DFT results

Q: What does r2SCAN-D4//ωB97X-D3(BJ) give for the gas-phase dissociation C2HF3 → CF2=CH + F (parent molecule: trifluoroethylene) (remark: not checked against measurements)?
A: The bond cleavage energy at 0 K is 4.99 eV.

Task: estimate the CCSD(T)//ωB97X-D3(BJ) result for the removal of one fluorine atom from an isolated CFBrI2 molecule to leave CBrI2 (remark: not checked against measurements).
Answer: bond cleavage energy at 0 K 4.24 eV

Task: estimate the r2SCAN-D4//ωB97X-D3(BJ) result for the gas-phase dissociation SeCl(SMe) → Se(SMe) + Cl (remark: not checked against measurements).
Answer: bond cleavage energy at 0 K 2.37 eV

Q: What does PBE0-D3(BJ)//ωB97X-D3(BJ) give for the gas-phase dissociation MoI2 → MoI + I (remark: not checked against measurements)?
A: The bond cleavage energy at 0 K is 2.57 eV.

Task: estimate the PBE0-D3(BJ)//ωB97X-D3(BJ) result for vapor-phase Hf(NCO) splitting into one hafnium atom and NCO (remark: not checked against measurements; an atom's spin-orbit lowering may be too small).
Answer: bond cleavage energy at 0 K 5.24 eV

Task: estimate the B2GP-PLYP-D3(BJ)//ωB97X-D3(BJ) result for the gas-phase dissociation GaHEt → GaEt + H (remark: not checked against measurements).
Answer: bond cleavage energy at 0 K 1.60 eV

Task: estimate the B2GP-PLYP-D3(BJ)//ωB97X-D3(BJ) result for the removal of one bromine atom from an isolated SbBr2 molecule to leave SbBr (remark: not checked against measurements).
Answer: bond cleavage energy at 0 K 2.65 eV

Q: What does r2SCAN-D4//ωB97X-D3(BJ) give for the gas-phase dissociation InMeF2 → InMeF + F (remark: not checked against measurements)?
A: The bond cleavage energy at 0 K is 4.70 eV.

Q: What does r2SCAN-D4//ωB97X-D3(BJ) give for the removal of one chlorine atom from an isolated FeCl2 molecule to leave FeCl (remark: not checked against measurements; a ground state's spin is unsure)?
A: The bond cleavage energy at 0 K is 4.74 eV.

Q: What does B2GP-PLYP-D3(BJ)//ωB97X-D3(BJ) give for bond scission in a free Mo(OH)4 molecule to form Mo(OH)3 and OH (remark: not checked against measurements)?
A: The bond cleavage energy at 0 K is 3.62 eV.

Task: estimate the r2SCAN-D4//ωB97X-D3(BJ) result for the gas-phase dissociation WSF4 → WF4 + S (remark: not checked against measurements).
Answer: bond cleavage energy at 0 K 5.33 eV

Q: What does B2GP-PLYP-D3(BJ)//ωB97X-D3(BJ) give for the removal of one bromine atom from an isolated IrBr2 molecule to leave IrBr (remark: not checked against measurements; includes a large, rough spin-orbit shift)?
A: The bond cleavage energy at 0 K is 3.39 eV.